First-principles data

Compound; System; Functional; Remark; Eth (thermochemical, 0 K) [eV]
electron-induced heterolytic cleavage of gas-phase SiO into the Si cation and the O anion; -; B2GP-PLYP-D3(BJ)//ωB97X-D3(BJ); not checked against measurements; 14.73
gas-phase dissociative electron attachment e⁻ + SiCpCl2 → SiCl2 + Cp⁻; -; CCSD(T)//ωB97X-D3(BJ); not checked against measurements; -0.51
gas-phase dissociative ionization e⁻ + HfCpMe → HfMe + Cp⁺ + 2 e⁻; -; PBE0-D3(BJ)//ωB97X-D3(BJ); not checked against measurements; 12.62
the gas-phase dissociative electron attachment e⁻ + ZrCpCl3 → ZrCl3 + Cp⁻; -; B2GP-PLYP-D3(BJ)//ωB97X-D3(BJ); not checked against measurements; 2.60
NH₃⁺ + Mo(CO)₄ + 2e⁻ fragmentation channel of gas-phase Mo(CO)₄(NH₃) under electron impact; -; PBE0-D3(BJ)//ωB97X-D3(BJ); not checked against measurements; 11.29
loss of F⁻ from HCOF on gas-phase electron attachment to leave neutral HCO; -; r²SCAN-D4//ωB97X-D3(BJ); not checked against measurements; 1.83
gas-phase dissociative ionization e⁻ + Ir(MeCp)(CO)2 → Ir(CO)2 + MeCp⁺ + 2 e⁻; -; ωB97M-V//ωB97X-D3(BJ); "not checked against measurements; a ground state's spin is unsure"; 12.00
the gas-phase dissociative electron attachment e⁻ + AlMe2(vinyl) → AlMe2 + C2H3⁻; -; B2GP-PLYP-D3(BJ)//ωB97X-D3(BJ); not checked against measurements; 3.30
gas-phase dissociative electron attachment e⁻ + SiF(NMe2) → SiF + NMe2⁻; -; CCSD(T)//ωB97X-D3(BJ); not checked against measurements; 3.71
gas-phase dissociative ionization e⁻ + MeCH=NH → CH2CHNH + H⁺ + 2 e⁻; parent molecule: ethanimine; CCSD(T)//ωB97X-D3(BJ); -; 17.51
ZrH₂Cl + H⁺ + 2e⁻ channel in the electron ionization of gas-phase ZrH₃Cl; -; PBE0-D3(BJ)//ωB97X-D3(BJ); "not checked against measurements; a structure keeps a stray imaginary mode"; 16.56
SF₅CF₂ + F⁺ + 2e⁻ channel in the electron ionization of gas-phase CF₃SF₅; parent molecule: trifluoromethylsulfur pentafluoride; PBE0-D3(BJ)//ωB97X-D3(BJ); not checked against measurements; 22.50